We ran RPBE on MeNH2 adsorbed on bare W(110) (molecular adsorption, coverage 0.88 nm⁻²) and found that its shortest N_ads–W_surf bond distance is 2.34 Å.